DFT results

| crystal | space group | case | theory | result |
|---|---|---|---|---|
| rhombohedral Sn2AsTe | R3m, #160 | phosphorus dopant on an arsenic site, 1 in 7 | r²SCAN | density of states within about 0.4 eV of the Fermi level 0.428 states/eV per atom |
| triclinic Fe4CoNi7 | P-1, #2 | neutral nickel monovacancy (site 3 of 4), 24-atom cell | r²SCAN | density of states within about 0.4 eV of the Fermi level 0.768 states/eV per atom; spin polarisation near the Fermi level -63.55 %; net spin moment of the cell 36.69 μB; largest spin moment on one atom 3.131 μB |